Within HSE06+D3(BJ)//r²SCAN+rVV10, the W_6 cluster on α-Al$_2$O$_3$(0001) hydroxylated with 15.3 bridging OH per nm² (putative global minimum, unreacted with the surface) (remark: the same calculation in r2SCAN+rVV10 missed its lab check; rests on an intact structure that is metastable against reacting with the surface) is found to have an E$_b$ = (E$_{slab}$ + n E$_{atom}$ − E$_{cluster}$/slab)/n of 4.60 eV and a splitting energy into 4-atom + 2-atom adsorbed clusters of 6.32 eV.

Within HSE06+D3(BJ)//r²SCAN+rVV10, Co_2 cluster on Ge(100)-(2×1) with H on both dimer atoms, one apiece (lowest-energy isomer located, incl. any surface reaction) (remark: the same calculation in r2SCAN+rVV10 missed its lab check; it reacts with the surface, and a lower structure may well be missing) is found to have an E$_b$ = (E$_{slab}$ + n E$_{atom}$ − E$_{cluster}$/slab)/n of 2.33 eV.

Pd 2-mer on clean Si(100) reconstructed p(2×2) with buckled dimers (putative global minimum, unreacted with the surface) was studied in HSE06+D3(BJ)//r²SCAN+rVV10 (remark: the same calculation in r2SCAN+rVV10 missed its lab check; an atom lies within the surface), where its E$_b$ = (E$_{slab}$ + n E$_{atom}$ − E$_{cluster}$/slab)/n equals 3.79 eV.

a supported Nb_4 cluster on a single layer of MoTe$_2$ (putative global minimum, unreacted with the surface) was studied in PBEsol (remark: the same calculation in r2SCAN+rVV10 missed its lab check; the program warned about an electronic state), where its E$_b$ = (E$_{slab}$ + n E$_{atom}$ − E$_{cluster}$/slab)/n equals 4.87 eV.

a 3-atom Nb cluster on β-Si$_3$N$_4$(10-10) with 4.5 NH$_2$ and 4.5 NH per nm² (putative global minimum, unreacted with the surface) was studied in rev-vdW-DF2 (remark: the same calculation in r2SCAN+rVV10 missed its lab check; rests on an intact structure that is metastable against reacting with the surface; the program warned about an electronic state; the flat form isn't level), where its E$_b$ = (E$_{slab}$ + n E$_{atom}$ − E$_{cluster}$/slab)/n equals 4.28 eV.

a 2-atom Mn nanocluster on the (101) face of α-cristobalite SiO$_2$ carrying 2.4 Me3SiO groups/nm² and 2.4 OH groups/nm² (putative global minimum, unreacted with the surface) was studied in rev-vdW-DF2 (remark: the same calculation in r2SCAN+rVV10 missed its lab check; may include a change of the surface itself; an atom lies within the surface; rests on an intact structure that is metastable against reacting with the surface), where its E$_b$ = (E$_{slab}$ + n E$_{atom}$ − E$_{cluster}$/slab)/n equals 0.60 eV.

Within PBEsol, a 3-atom Nb cluster on bare wurtzite ZnO(10-10) (lowest form found, unreacted with the surface) (remark: the same calculation in r2SCAN+rVV10 missed its lab check; rests on an intact structure that is metastable against reacting with the surface; the program warned about an electronic state) is found to have an E$_b$ = (E$_{slab}$ + n E$_{atom}$ − E$_{cluster}$/slab)/n of 5.73 eV.

Within RPBE, a 4-atom Sn cluster on TiN(111) capped by 1 ML F occupying the N sites of the following layer (putative global minimum, unreacted with the surface) (remark: the same calculation in r2SCAN+rVV10 missed its lab check; an idealized termination) is found to have an E$_b$ = (E$_{slab}$ + n E$_{atom}$ − E$_{cluster}$/slab)/n of 2.09 eV and a splitting energy into 2-atom + 2-atom adsorbed clusters of 3.51 eV.